Computed values

We ran r2SCAN on the (0001) hexagonal Sr3IrN3 surface in P63/m, hexagonal (slab thickness = 5.2 Å) and found that its work function φ is 2.67 eV. When the (10-11) rhombohedral W7Cr6 surface in R-3m, rhombohedral (slab thickness = 12.4 Å) is calculated with HISS, the work function φ is 4.58 eV. We ran PBEsol on the (1 1 0) tetragonal MgHf2Zr surface in P4mm, tetragonal (slab thickness = 10.9 Å) and found that its work function φ is 3.85 eV. When the (100) surface of BaMg2AuAg in I4mm (8.9 Å film) is calculated with HSE06, the work function φ is 3.24 eV. When the (1 0 1) tetragonal NbAu4 surface in I4/mmm, tetragonal (slab thickness = 5.7 Å) is calculated with PBEsol, the work function φ is 4.85 eV. When the (1 0 0) tetragonal Y4AsTe3 surface in I4/mmm, tetragonal (slab thickness = 6.0 Å) is calculated with r2SCAN, the work function φ is 3.18 eV. When the (101) surface of LaCr2P2 in I4/mmm (7.1 Å film) is calculated with PBEsol, the work function φ is 4.30 eV. When the (1 0 0) tetragonal CoPtCu surface in I4mm, tetragonal (slab thickness = 10.6 Å) is calculated with HSE06, the work function φ is 4.44 eV. We ran PBEsol on a (110)-oriented film of TiIrO4 (~9 Å thick ({100} of the parent tetragonal lattice)) and found that its work function φ is 6.56 eV. When the (1 0 0) tetragonal Ta2NbGa2 surface in P4/mbm, tetragonal (slab thickness = 6.8 Å) is calculated with r2SCAN, the work function φ is 4.32 eV. We ran HSE06 on the (110) surface of Ti2NbIn in Fm-3m (9.2 Å film) and found that its work function φ is 4.33 eV. When the (10-10) hexagonal UAu2 surface in P6/mmm, hexagonal (slab thickness = 16.6 Å) is calculated with r2SCAN (remark: not the ground state), the work function φ is 4.61 eV.